Calculated properties

r²SCAN-D4//ωB97X-D3(BJ) gives the gas-phase formation of SiH3SiCl3 and HCl from SiCl4 and SiH4 by silylation (remark: not checked against measurements) a H(TS) − H(separated reactants) at 298 K on the singlet (S = 0) surface of 244.3 kJ/mol.
ωB97M-V//ωB97X-D3(BJ) gives the gas-phase protolysis BCl3 + HN(CH3)2 → BCl2N(CH3)2 + HCl (remark: this method missed its lab check on activation energies) a H(TS) − H(separated reactants) at 298 K on the singlet (S = 0) surface of -9.3 kJ/mol.